Task: estimate the HSE06 on r²SCAN geometries result for an O atom (bonded to 2 In, 1 Ga and 1 Zn; 3.76 Å from the defect) at an O vacancy holding one H (charge +1; as H on metal; the missing O was bonded to 3 In and 1 Ga; nearest metals In at 2.0 Å, In at 2.2 Å, In at 2.3 Å, Ga at 2.8 Å and Zn at 3.2 Å) in a-In–Ga–Zn–O with cation ratio In:Ga:Zn = 3:1:2 (remark: such values missed their lab check; a learned potential made the glass).
Answer: quadrupole coupling C_Q of ¹⁷O -0.96 MHz

Task: estimate the LAK on r²SCAN geometries result for an O atom (bonded to 3 In; 3.23 Å from the defect) at an O vacancy holding one H (charge -1; as H on metal; the missing O was bonded to 3 In; nearest metals In at 2.1 Å, In at 2.2 Å, In at 2.3 Å, In at 2.6 Å and In at 3.6 Å) in a-In–Ga–Zn–O with cation ratio In:Ga:Zn = 10:1:1 (remark: such values missed their lab check; a learned potential made the glass; it may ionize in a larger cell; metals trap two of the electrons, and in HSE06 such forms are almost never as stable as charge +1).
Answer: quadrupole coupling C_Q of ¹⁷O 3.52 MHz

Task: estimate the HSE06 on r²SCAN geometries result for an O atom (bonded to 1 Ga and 3 Zn; 3.87 Å from the defect) at an O vacancy holding two H (charge +2; as one H on metal and a hydroxyl; the missing O was bonded to 2 Ga and 1 Zn; nearest metals Ga at 1.8 Å, Zn at 1.9 Å, Ga at 2.0 Å, Ga at 3.2 Å and Ga at 3.4 Å) in a-In–Ga–Zn–O with cation ratio In:Ga:Zn = 1:1:4 (remark: such values missed their lab check; a learned potential made the glass).
Answer: quadrupole coupling C_Q of ¹⁷O 1.71 MHz

Q: What does r²SCAN give for an O atom (bonded to 1 In, 1 Ga and 1 Zn at 1.79 to 2.11 Å) in amorphous In-Ga-Zn oxide (In:Ga:Zn = 5:1:6) (defect-free, quenched sample 2) (remark: such values missed their lab check; a learned potential made the glass)?
A: The quadrupole coupling C_Q of ¹⁷O is 3.19 MHz and the field-gradient asymmetry η is 0.52.

Task: estimate the r²SCAN result for an O atom (bonded to 3 In and 1 Ga; 2.96 Å from the defect) at an O vacancy (charge 0; the missing O was bonded to 3 In; nearest metals In at 1.8 Å, In at 1.9 Å, In at 2.3 Å, Ga at 3.2 Å and Zn at 3.6 Å) in amorphous InGaZnO₄ with a low mass density of 4.75 g cm⁻³ (remark: such values missed their lab check; a learned potential made the glass).
Answer: quadrupole coupling C_Q of ¹⁷O 1.00 MHz and field-gradient asymmetry η 0.71

Q: What does r²SCAN give for an O atom (bonded to 4 Zn; 2.83 Å from the defect) at an O vacancy holding one H (charge +1; as H on metal; the missing O was bonded to 1 In and 3 Zn; nearest metals Zn at 1.9 Å, Zn at 2.0 Å, In at 2.4 Å, Zn at 2.8 Å and Zn at 3.1 Å) in amorphous oxide of In and Zn in the atomic ratio 1:5 (remark: such values missed their lab check; a learned potential made the glass)?
A: The quadrupole coupling C_Q of ¹⁷O is 2.12 MHz and the field-gradient asymmetry η is 0.66.

Q: What does LAK on r²SCAN geometries give for an O atom (bonded to 1 Ga and 2 Zn at 1.89 to 2.02 Å) in a-In–Ga–Zn–O with cation ratio In:Ga:Zn = 2:1:3 (sample 1, generated by quenching, no defect introduced) (remark: such values missed their lab check; a learned potential made the glass; the sign means little, as η is near 1)?
A: The quadrupole coupling C_Q of ¹⁷O is -1.96 MHz.

Q: What does HSE06 on r²SCAN geometries give for an O atom (bonded to 2 In and 2 Zn at 1.98 to 2.23 Å) in amorphous In-Ga-Zn oxide (In:Ga:Zn = 4:2:3) (defect-free, quenched sample 2) (remark: such values missed their lab check; a learned potential made the glass)?
A: The quadrupole coupling C_Q of ¹⁷O is 3.69 MHz.

Task: estimate the LAK on r²SCAN geometries result for an O atom (bonded to 3 In and 1 Zn; 2.46 Å from the defect) at an O vacancy (charge +2; the missing O was bonded to 2 In, 1 Ga and 1 Zn; nearest metals Ga at 2.1 Å, Zn at 2.4 Å, In at 2.4 Å, In at 2.6 Å and Ga at 3.2 Å) in a-In–Ga–Zn–O with cation ratio In:Ga:Zn = 2:1:2 (remark: such values missed their lab check; a learned potential made the glass).
Answer: quadrupole coupling C_Q of ¹⁷O 3.03 MHz

Task: estimate the r²SCAN result for an O atom (bonded to 1 In and 3 Zn; 3.58 Å from the defect) at interstitial H (charge -1; as H on metal; nearest metals Zn at 1.7 Å, In at 1.9 Å, Zn at 2.3 Å, Zn at 2.9 Å and Ga at 3.1 Å) in a-In–Ga–Zn–O with cation ratio In:Ga:Zn = 1:1:2 (remark: such values missed their lab check; a learned potential made the glass; usually not the lowest form at this charge; includes a lasting rearrangement of the glass).
Answer: quadrupole coupling C_Q of ¹⁷O 0.94 MHz and field-gradient asymmetry η 0.20

Q: What does LAK on r²SCAN geometries give for an O atom (bonded to 1 In, 1 Ga and 1 Zn; 2.99 Å from the defect) at an O vacancy (charge 0; the missing O was bonded to 2 In, 1 Ga and 1 Zn; nearest metals Ga at 1.7 Å, Zn at 1.7 Å, In at 2.5 Å, In at 3.0 Å and Ga at 3.5 Å) in a-In–Ga–Zn–O with cation ratio In:Ga:Zn = 5:1:3 (remark: such values missed their lab check; a learned potential made the glass)?
A: The quadrupole coupling C_Q of ¹⁷O is 4.59 MHz.

Q: What does r²SCAN give for an O atom (bonded to 1 In and 2 Ga; 2.96 Å from the defect) at an O vacancy holding one H (charge -1; as H on metal; the missing O was bonded to 1 In and 2 Ga; nearest metals Ga at 1.7 Å, In at 1.8 Å, Ga at 2.3 Å, Ga at 3.2 Å and Ga at 3.3 Å) in amorphous In-Ga-Zn oxide (In:Ga:Zn = 1:4:1) (remark: such values missed their lab check; a learned potential made the glass; metals trap two of the electrons, and in HSE06 such forms are almost never as stable as charge +1)?
A: The quadrupole coupling C_Q of ¹⁷O is 5.49 MHz and the field-gradient asymmetry η is 0.21.

Task: estimate the r²SCAN result for an O atom (bonded to 4 In; 2.68 Å from the defect) at interstitial H (charge -1; as H on metal; nearest metals In at 1.8 Å, In at 2.3 Å, In at 2.5 Å, In at 2.5 Å and In at 3.2 Å) in non-crystalline In₂O₃ (remark: such values missed their lab check; a learned potential made the glass; usually not the lowest form at this charge).
Answer: quadrupole coupling C_Q of ¹⁷O -1.67 MHz and field-gradient asymmetry η 0.42

Q: What does HSE06 on r²SCAN geometries give for an O atom (bonded to 1 In, 1 Ga and 1 Zn; 2.75 Å from the defect) at interstitial H (charge +1; as a hydroxyl; nearest metals Zn at 2.4 Å, Ga at 2.4 Å, In at 2.4 Å, Ga at 2.8 Å and In at 2.8 Å) in a-In–Ga–Zn–O with cation ratio In:Ga:Zn = 1:2:1 (remark: such values missed their lab check; a learned potential made the glass)?
A: The quadrupole coupling C_Q of ¹⁷O is 5.73 MHz.

Task: estimate the r²SCAN with semicore states result for an O atom (bonded to 1 In, 2 Ga and 1 Zn at 1.87 to 2.31 Å) in amorphous In-Ga-Zn oxide (In:Ga:Zn = 2:1:1) (defect-free, quenched sample 3) (remark: such values missed their lab check; a learned potential made the glass; the sign means little, as η is near 1).
Answer: quadrupole coupling C_Q of ¹⁷O 3.43 MHz

Task: estimate the LAK on r²SCAN geometries result for an O atom (bonded to 2 In and 1 Ga; 3.82 Å from the defect) at an O vacancy (charge +2; the missing O was bonded to 2 In, 1 Ga and 1 Zn; nearest metals Zn at 2.5 Å, In at 2.8 Å, Ga at 2.8 Å, In at 3.3 Å and In at 3.5 Å) in a-In–Ga–Zn–O with cation ratio In:Ga:Zn = 3:2:1 (remark: such values missed their lab check; a learned potential made the glass; includes a lasting rearrangement of the glass).
Answer: quadrupole coupling C_Q of ¹⁷O 4.63 MHz

Q: What does HSE06 on r²SCAN geometries give for an O atom (bonded to 1 In, 2 Ga and 1 Zn; to 1 In and 2 Ga without the defect; 3.71 Å from the defect) at interstitial H (charge -1; as a hydroxyl; nearest metals In at 2.5 Å, In at 2.7 Å, Ga at 2.8 Å, In at 2.8 Å and In at 2.9 Å) in a-In–Ga–Zn–O with cation ratio In:Ga:Zn = 2:2:1 (remark: such values missed their lab check; a learned potential made the glass; metals trap two of the electrons, and in HSE06 such forms are almost never as stable as charge +1)?
A: The quadrupole coupling C_Q of ¹⁷O is -2.63 MHz.

Q: What does HSE06 on r²SCAN geometries give for an O atom (bonded to 1 In and 2 Ga; 3.95 Å from the defect) at interstitial H (charge +1; as a hydroxyl; nearest metals Ga at 2.4 Å, In at 2.7 Å, In at 2.8 Å, Ga at 3.1 Å and Ga at 3.3 Å) in amorphous oxide of In and Ga in the atomic ratio 1:1 (remark: such values missed their lab check; a learned potential made the glass)?
A: The quadrupole coupling C_Q of ¹⁷O is 4.11 MHz.

Task: estimate the r²SCAN result for an O atom (bonded to 4 Zn; 2.81 Å from the defect) at interstitial H (charge -1; as H on metal; nearest metals Zn at 1.6 Å, Zn at 1.8 Å, Zn at 2.3 Å, Zn at 3.1 Å and In at 3.3 Å) in amorphous oxide of In and Zn in the atomic ratio 1:2 (remark: such values missed their lab check; a learned potential made the glass; usually not the lowest form at this charge; includes a lasting rearrangement of the glass).
Answer: quadrupole coupling C_Q of ¹⁷O 1.88 MHz and field-gradient asymmetry η 0.56

Q: What does r²SCAN with semicore states give for an O atom (bonded to 3 Ga at 1.84 to 2.26 Å) in non-crystalline Ga₂O₃ (sample 4, generated by quenching, no defect introduced) (remark: such values missed their lab check; a learned potential made the glass; the sign means little, as η is near 1)?
A: The quadrupole coupling C_Q of ¹⁷O is -4.60 MHz.

Task: estimate the LAK on r²SCAN geometries result for an O atom (bonded to 2 In and 2 Ga at 1.89 to 2.28 Å) in amorphous In-Ga-Zn oxide (In:Ga:Zn = 3:1:1) (defect-free, quenched sample 4) (remark: such values missed their lab check; a learned potential made the glass).
Answer: quadrupole coupling C_Q of ¹⁷O 1.66 MHz

Task: estimate the LAK on r²SCAN geometries result for an O atom (bonded to 2 In and 1 Ga; 2.86 Å from the defect) at an O vacancy holding one H (charge +1; as H on metal; the missing O was bonded to 1 In and 2 Ga; nearest metals Ga at 2.1 Å, In at 2.3 Å, Ga at 2.7 Å, Ga at 3.3 Å and In at 3.5 Å) in amorphous oxide of In and Ga in the atomic ratio 3:1 (remark: such values missed their lab check; a learned potential made the glass).
Answer: quadrupole coupling C_Q of ¹⁷O 4.73 MHz

Q: What does LAK on r²SCAN geometries give for an O atom (bonded to 1 In and 3 Zn; 3.34 Å from the defect) at interstitial H (charge -1; as H on metal; nearest metals Zn at 1.7 Å, Zn at 1.8 Å, In at 2.2 Å, Zn at 3.3 Å and Zn at 3.3 Å) in amorphous oxide of In and Zn in the atomic ratio 1:1 (remark: such values missed their lab check; a learned potential made the glass; usually not the lowest form at this charge; includes a lasting rearrangement of the glass)?
A: The quadrupole coupling C_Q of ¹⁷O is -2.12 MHz.